Calculated properties

r2SCAN run on Ba3MgSi2O8 in P-3 finished: heat of formation = -3.2 eV per atom
r2SCAN run on Sc4Zr2Nb4SnC8 in P2/m finished: heat of formation = -0.8 eV per atom
r²SCAN+rVV10 run on CsPd2Sb2 in I4/mmm finished: heat of formation = -0.5 eV per atom
r2SCAN run on CaY2Be2P4ON10 in Pc finished: heat of formation = -1.4 eV per atom
HSE06 run on Cu2BeSiSe2S2 in Pc finished: heat of formation = -0.7 eV per atom
r²SCAN+rVV10 run on CuAl21S32 in P-4m2 finished: heat of formation = -1.2 eV per atom
r2SCAN run on Ag11V12IF72 in Cm, no spin finished: heat of formation = -2.5 eV per atom
r2SCAN run on Ba5LaAu2Sc3O10 in Cmcm finished: heat of formation = -3.0 eV per atom
r²SCAN+D4 run on Bi2O3 in P-1 finished: heat of formation = -1.3 eV per atom; vs experimental value: Bi2O3 (P21/c): formation enthalpy = -573.9 kJ/mol
r2SCAN run on PtTe in P63/mmc finished: heat of formation = -0.2 eV per atom
r2SCAN run on PbLu5Y6O18 in Pm finished: heat of formation = -3.6 eV per atom
r2SCAN run on CoSc10AlTa2Nb10O48 in P1 finished: heat of formation = -3.2 eV per atom
r2SCAN run on LaCuZn in Pnma finished: heat of formation = -0.3 eV per atom
HSE06 run on ZnSiN2 in P-42c finished: heat of formation = -0.8 eV per atom
r2SCAN run on Nd7ThRu8O24 in Pm finished: heat of formation = -2.4 eV per atom
r2SCAN run on Sr12Ge3SiO8 in I23 finished: heat of formation = -2.2 eV per atom